PBEsol run on wurtzite Al0.75Sc0.25N alloyed with Mg at 2.08% of the metal sites and O at 2.08% of the non-metal sites, 0 GPa, Al35Sc12MgN47O quasirandom supercell, single configuration, one polar domain (remark: not checked against measurements) finished: elastic constant C11 = 307 GPa, elastic constant C12 = 144 GPa, elastic constant C13 = 128 GPa, elastic constant C33 = 218 GPa, elastic constant C44 = 97 GPa
PBEsol run on W-substituted orthorhombic Pca2_1 HfO2 (W on 12.5% of cation sites) compensated by vacancies on 6.25% of cation sites, fully relaxed, one Hf26W4O64 special quasirandom structure (SQS), single-domain, x_1 along the long axis and x_3 along P, with P referenced to fluorite (remark: not checked against measurements) finished: elastic constant C11 = 230 GPa, elastic constant C22 = 310 GPa, elastic constant C33 = 317 GPa, elastic constant C23 = 100 GPa, elastic constant C13 = 63 GPa, elastic constant C12 = 96 GPa
r2SCAN run on wurtzite AlN doped with 16.7% Gd on the cation sites, 0 GPa, Al40Gd8N48 quasirandom supercell, single configuration, one polar domain (remark: not checked against measurements) finished: elastic constant C11 = 312 GPa, elastic constant C12 = 134 GPa, elastic constant C13 = 113 GPa, elastic constant C33 = 301 GPa, elastic constant C44 = 92 GPa
LDA run on wurtzite-type GaN with calcium substituted on 16.7% and hafnium on 16.7% of the cation sites, (0001) film, equibiaxial strain 0%, one SQS realization (Ga32Ca8Hf8N48), single polarization domain (remark: not checked against measurements) finished: elastic constant C11 = 251 GPa, elastic constant C12 = 130 GPa, elastic constant C13 = 118 GPa, elastic constant C33 = 221 GPa, elastic constant C44 = 65 GPa
r2SCAN+rVV10 run on wurtzite GaN with Zn on 8.33% of the cation sites and Ti on 8.33% of the cation sites, (0001) film at -2% biaxial strain, one quasi-random Ga40Zn4Ti4N48 cell, single domain (remark: not checked against measurements) finished: elastic constant C11 = 367 GPa, elastic constant C12 = 167 GPa, elastic constant C13 = 116 GPa, elastic constant C33 = 401 GPa, elastic constant C44 = 82 GPa
LDA run on wurtzite AlN with Mg on 25% of the cation sites and Zr on 25% of the cation sites, with the dopants filling adjacent basal planes in turn, stress-free, Al24Mg12Zr12N48 cell, single domain (remark: not checked against measurements) finished: elastic constant C11 = 266 GPa, elastic constant C12 = 115 GPa, elastic constant C13 = 124 GPa, elastic constant C33 = 222 GPa, elastic constant C44 = 58 GPa
PBEsol run on polar orthorhombic (Pca21) ZrO2 with Ti on 12.5% of the cation sites, (001) film at +2% biaxial strain, one quasi-random Zr28Ti4O64 cell, single domain, axis 1 the long one and 3 along the polarization as counted from fluorite (remark: not checked against measurements) finished: elastic constant C11 = 116 GPa, elastic constant C22 = 290 GPa, elastic constant C33 = 311 GPa, elastic constant C23 = 79 GPa, elastic constant C13 = 20 GPa, elastic constant C12 = 1 GPa
PBEsol run on polar o-Hf0.5Zr0.5O2 with 6.25% of the cations replaced by Lu and 1.56% of the O sites left vacant as compensation, (001) layer strained biaxially by -2%, random alloy modelled by a single Hf15Zr15Lu2O63 SQS, no domain walls, long axis as 1 and polarization direction as 3, fluorite taken as the nonpolar reference (remark: not checked against measurements) finished: elastic constant C11 = 423 GPa, elastic constant C22 = 383 GPa, elastic constant C33 = 404 GPa, elastic constant C23 = 147 GPa, elastic constant C13 = 141 GPa, elastic constant C12 = 195 GPa
PBEsol run on magnesium-doped wurtzite ZnO (25% of cation sites) with dopants only in alternate basal planes, single-domain configuration, supercell of Zn36Mg12O48, σij = 0 for all components (remark: not checked against measurements) finished: elastic constant C11 = 199 GPa, elastic constant C12 = 118 GPa, elastic constant C13 = 104 GPa, elastic constant C33 = 196 GPa, elastic constant C44 = 39 GPa
r2SCAN run on wurtzite Al0.67Sc0.33N doped with 8.33% Ga on the cation sites, 0 GPa, Al28Sc16Ga4N48 quasirandom supercell, single configuration, one polar domain (remark: not checked against measurements) finished: elastic constant C11 = 308 GPa, elastic constant C12 = 147 GPa, elastic constant C13 = 130 GPa, elastic constant C33 = 215 GPa, elastic constant C44 = 99 GPa
r2SCAN run on polar o-Hf0.5Zr0.5O2 with 6.25% of the cations replaced by Gd and 1.56% of the O sites left vacant as compensation, (001) layer strained biaxially by 0%, random alloy modelled by a single Hf15Zr15Gd2O63 SQS, no domain walls, long axis as 1 and polarization direction as 3, fluorite taken as the nonpolar reference (remark: not checked against measurements) finished: elastic constant C11 = 350 GPa, elastic constant C22 = 380 GPa, elastic constant C33 = 378 GPa, elastic constant C23 = 125 GPa, elastic constant C13 = 107 GPa, elastic constant C12 = 137 GPa
PBEsol run on wurtzite GaN doped with 25% Yb on the cation sites, 0 GPa, Ga36Yb12N48 quasirandom supercell, single configuration, one polar domain (remark: not checked against measurements) finished: elastic constant C11 = 262 GPa, elastic constant C12 = 129 GPa, elastic constant C13 = 114 GPa, elastic constant C33 = 241 GPa, elastic constant C44 = 70 GPa
r2SCAN+rVV10 run on wurtzite GaN doped with 8.33% Gd on the cation sites, (0001) film, equibiaxial strain -1%, one SQS realization (Ga44Gd4N48), single polarization domain (remark: not checked against measurements) finished: elastic constant C11 = 332 GPa, elastic constant C12 = 147 GPa, elastic constant C13 = 114 GPa, elastic constant C33 = 353 GPa, elastic constant C44 = 82 GPa
LDA run on polar o-HfO2 with 3.12% of the cations replaced by Ca and 1.56% of the O sites left vacant as compensation, (001) layer strained biaxially by +1%, random alloy modelled by a single Hf31CaO63 SQS, no domain walls, long axis as 1 and polarization direction as 3, fluorite taken as the nonpolar reference (remark: not checked against measurements) finished: elastic constant C11 = 375 GPa, elastic constant C22 = 392 GPa, elastic constant C33 = 376 GPa, elastic constant C23 = 127 GPa, elastic constant C13 = 120 GPa, elastic constant C12 = 142 GPa
HSE06 run on wurtzite Al0.75Sc0.25N with O on 12.5% of the anion sites and compensating vacancies on 4.17% of the cation sites, stress-free, one quasi-random Al34Sc12N42O6 cell, single domain (remark: not checked against measurements) finished: elastic constant C11 = 308 GPa, elastic constant C12 = 140 GPa, elastic constant C13 = 117 GPa, elastic constant C33 = 236 GPa, elastic constant C44 = 101 GPa
r2SCAN run on wurtzite-type GaN with calcium substituted on 33.3% and tantalum on 16.7% of the cation sites, 0 GPa, Ga24Ca16Ta8N48 quasirandom supercell, single configuration, one polar domain (remark: not checked against measurements) finished: elastic constant C11 = 153 GPa, elastic constant C12 = 79 GPa, elastic constant C13 = 68 GPa, elastic constant C33 = 102 GPa, elastic constant C44 = 45 GPa
LDA run on polar o-HfO2 co-doped with cation-site Al (6.25%) and anion-site F (3.12%), fully relaxed, one Hf30Al2O62F2 special quasirandom structure (SQS), single-domain, x_1 along the long axis and x_3 along P, with P referenced to fluorite (remark: not checked against measurements) finished: elastic constant C11 = 383 GPa, elastic constant C22 = 404 GPa, elastic constant C33 = 400 GPa, elastic constant C23 = 140 GPa, elastic constant C13 = 116 GPa, elastic constant C12 = 153 GPa
HSE06 run on wurtzite Al0.75Sc0.25N with Zn on 2.08% of the cation sites and Hf on 2.08% of the cation sites, stress-free, one quasi-random Al34Sc12HfZnN48 cell, single domain (remark: not checked against measurements) finished: elastic constant C11 = 325 GPa, elastic constant C12 = 147 GPa, elastic constant C13 = 130 GPa, elastic constant C33 = 243 GPa, elastic constant C44 = 104 GPa
r2SCAN run on In-substituted wurtzite ZnO (cation-site fraction 4.17%) with compensating cation vacancies (cation-site fraction 2.08%), 0 GPa, Zn45In2O48 quasirandom supercell, single configuration, one polar domain (remark: not checked against measurements) finished: elastic constant C11 = 192 GPa, elastic constant C12 = 117 GPa, elastic constant C13 = 97 GPa, elastic constant C33 = 161 GPa, elastic constant C44 = 37 GPa
r2SCAN+rVV10 run on wurtzite Al0.75Sc0.25N doped with 16.7% Ga on the cation sites, (0001) film, equibiaxial strain +2%, one SQS realization (Al28Sc12Ga8N48), single polarization domain (remark: not checked against measurements) finished: elastic constant C11 = 303 GPa, elastic constant C12 = 129 GPa, elastic constant C13 = 121 GPa, elastic constant C33 = 215 GPa, elastic constant C44 = 111 GPa
r2SCAN+rVV10 run on polar orthorhombic (Pca21) Hf0.25Zr0.75O2 with Ce on 6.25% of the cation sites, fully relaxed, one Zr23Hf7Ce2O64 special quasirandom structure (SQS), single-domain, x_1 along the long axis and x_3 along P, with P referenced to fluorite (remark: not checked against measurements) finished: elastic constant C11 = 371 GPa, elastic constant C22 = 386 GPa, elastic constant C33 = 373 GPa, elastic constant C23 = 129 GPa, elastic constant C13 = 114 GPa, elastic constant C12 = 149 GPa
r2SCAN run on Zr-substituted wurtzite Al0.75Sc0.25N (cation-site fraction 6.25%) with compensating cation vacancies (cation-site fraction 2.08%), (0001) film, equibiaxial strain +3%, one SQS realization (Al32Sc12Zr3N48), single polarization domain (remark: not checked against measurements) finished: elastic constant C11 = 275 GPa, elastic constant C12 = 126 GPa, elastic constant C13 = 122 GPa, elastic constant C33 = 144 GPa, elastic constant C44 = 124 GPa
HSE06 run on polar orthorhombic (Pca21) Hf0.5Zr0.5O2 with N on 9.38% of the anion sites and compensating vacancies on 4.69% of the O sites, fully relaxed, one Hf16Zr16O55N6 special quasirandom structure (SQS), single-domain, x_1 along the long axis and x_3 along P, with P referenced to fluorite (remark: not checked against measurements; the polar phase is strongly distorted; a more distorted form of the stress-free polar phase is lower) finished: elastic constant C11 = 365 GPa, elastic constant C22 = 421 GPa, elastic constant C33 = 403 GPa, elastic constant C23 = 139 GPa, elastic constant C13 = 114 GPa, elastic constant C12 = 143 GPa
r2SCAN+rVV10 run on wurtzite AlN doped with 8.33% Sc on the cation sites, 0 GPa, Al44Sc4N48 quasirandom supercell, single configuration, one polar domain finished: elastic constant C11 = 378 GPa, elastic constant C12 = 144 GPa, elastic constant C13 = 118 GPa, elastic constant C33 = 330 GPa, elastic constant C44 = 116 GPa
PBEsol run on polar orthorhombic (Pca21) Hf0.5Zr0.5O2 with La on 12.5% of the cation sites and compensating vacancies on 3.12% of the O sites, (111) film at +2% biaxial strain, one quasi-random Hf14Zr14La4O62 cell, single domain, axis 1 the long one and 3 along the polarization as counted from fluorite (remark: not checked against measurements; the polar phase is strongly distorted) finished: elastic constant C11 = 237 GPa, elastic constant C22 = 312 GPa, elastic constant C33 = 327 GPa, elastic constant C23 = 106 GPa, elastic constant C13 = 84 GPa, elastic constant C12 = 81 GPa
r2SCAN run on wurtzite Al0.67Sc0.33N with Ti on 4.17% of the cation sites and C on 4.17% of the anion sites, stress-free, one quasi-random Al30Sc16Ti2C2N46 cell, single domain (remark: not checked against measurements) finished: elastic constant C11 = 308 GPa, elastic constant C12 = 151 GPa, elastic constant C13 = 131 GPa, elastic constant C33 = 202 GPa, elastic constant C44 = 105 GPa
r2SCAN run on polar orthorhombic HfO2 with both Sn substitution (3.12% of cation sites) and uncompensated O-site vacancies (3.12% of O sites), fully relaxed, one Hf31SnO62 special quasirandom structure (SQS), single-domain, x_1 along the long axis and x_3 along P, with P referenced to fluorite (remark: not checked against measurements) finished: elastic constant C11 = 361 GPa, elastic constant C22 = 386 GPa, elastic constant C33 = 392 GPa, elastic constant C23 = 124 GPa, elastic constant C13 = 104 GPa, elastic constant C12 = 133 GPa
r2SCAN run on wurtzite Al0.75Sc0.25N doped with 16.7% La on the cation sites, (0001) film, equibiaxial strain -1%, one SQS realization (Al28Sc12La8N48), single polarization domain (remark: not checked against measurements) finished: elastic constant C11 = 223 GPa, elastic constant C12 = 131 GPa, elastic constant C13 = 114 GPa, elastic constant C33 = 230 GPa, elastic constant C44 = 61 GPa
r2SCAN+rVV10 run on wurtzite ZnO with Be on 8.33% of the cation sites, (0001) film at -3% biaxial strain, one quasi-random Zn44Be4O48 cell, single domain (remark: not checked against measurements) finished: elastic constant C11 = 228 GPa, elastic constant C12 = 145 GPa, elastic constant C13 = 132 GPa, elastic constant C33 = 297 GPa, elastic constant C44 = 34 GPa
r2SCAN run on polar o-ZrO2 with 6.25% of the cations replaced by K and 4.69% of the O sites left vacant as compensation, fully relaxed, one Zr30K2O61 special quasirandom structure (SQS), single-domain, x_1 along the long axis and x_3 along P, with P referenced to fluorite (remark: not checked against measurements; a more distorted form of the stress-free polar phase is lower) finished: elastic constant C11 = 320 GPa, elastic constant C22 = 311 GPa, elastic constant C33 = 321 GPa, elastic constant C23 = 109 GPa, elastic constant C13 = 99 GPa, elastic constant C12 = 122 GPa
r2SCAN+rVV10 run on polar orthorhombic (Pca21) ZrO2 with Mg on 6.25% of the cation sites and compensating vacancies on 3.12% of the O sites, (001) film at +2% biaxial strain, one quasi-random Zr30Mg2O62 cell, single domain, axis 1 the long one and 3 along the polarization as counted from fluorite (remark: not checked against measurements) finished: elastic constant C11 = 234 GPa, elastic constant C22 = 338 GPa, elastic constant C33 = 347 GPa, elastic constant C23 = 109 GPa, elastic constant C13 = 71 GPa, elastic constant C12 = 68 GPa
LDA run on polar o-Hf0.5Zr0.5O2 with 6.25% of the cations replaced by Al and 1.56% of the O sites left vacant as compensation, fully relaxed, one Hf15Zr15Al2O63 special quasirandom structure (SQS), single-domain, x_1 along the long axis and x_3 along P, with P referenced to fluorite (remark: not checked against measurements) finished: elastic constant C11 = 357 GPa, elastic constant C22 = 398 GPa, elastic constant C33 = 399 GPa, elastic constant C23 = 138 GPa, elastic constant C13 = 115 GPa, elastic constant C12 = 147 GPa